Compound, Symmetry, measured, Method, ΔE_f [eV per atom]
trigonal KTmMgBr6, P-31c, -, r2SCAN+rVV10, -1.96
Hf5ZnIn3, P63/mcm, -, r2SCAN, -0.24
monoclinic Pt2GaBi, P2_1/m, -, r2SCAN, -0.47
rhombohedral Cs2SrU3Se8, R3m, -, r2SCAN+rVV10, -1.66
tetragonal LiMgAlH6, P4_2nm, LiMgAlH6 (P321): formation enthalpy -186.4 kJ/mol, r2SCAN, -0.24
ScWN3, P21/m, -, r2SCAN, -1.13
TiTaCo2, Fm-3m, -, r2SCAN, -0.29
triclinic C8H24InPSi2, P-1, -, r2SCAN+rVV10, -0.20
orthorhombic CaRu4Si2, Cmmm, -, r2SCAN, -0.49
SrGa2PaI8, P2/m, -, r2SCAN+rVV10, -1.01
rhombohedral La8PTe4S3, R-3m, -, r2SCAN+rVV10, -2.10
MgCoO3, P-1, -, r2SCAN+U, -1.76
cubic Ba4LaBi3O12, Im-3m, -, r2SCAN, -2.23
orthorhombic Co7As4, Amm2, -, r2SCAN, 0.00
barysilite (Pb8MnSi6O21), -, -, r2SCAN+U, -2.33
tetragonal Rb4Ag3Cl10, I4/mmm, -, r2SCAN+rVV10, -1.47
orthorhombic AgNO3, P2_12_12, AgNO3 (Pbca): formation enthalpy -124.39 kJ/mol (298.15 K), r2SCAN, -0.27
triclinic C10H9NO5S, P-1, -, r2SCAN+rVV10, -0.35
monoclinic Au2CuAl, C2/m, -, r2SCAN, -0.25
orthorhombic Pd4Bi, Imma, -, r2SCAN, -0.13
orthorhombic Y3Te4, Pbam, -, r2SCAN+rVV10, -1.66
C10H15Cl2N3Zn, P-1, -, r2SCAN+rVV10, -0.21
orthorhombic La2Cu3Si5, Ibam, -, r2SCAN, -0.50
claudetite (As2O3), -, "formation enthalpy -313 kcal/mol for As4O6 (monoclinic, 298 K)", r2SCAN+rVV10, -1.20